Q: What does DFT-PBE give for NaMnFeF8 (sodium manganese iron fluoride) [Imm2, orthorhombic]?
A: The volume is 13 A^3/atom.

Q: What does r2SCAN+rVV10 give for Na2Mg(SO3)2·2H2O [P-1]?
A: The work function difference ΔΦ between the two faces of a free-standing layer is 0.00 eV.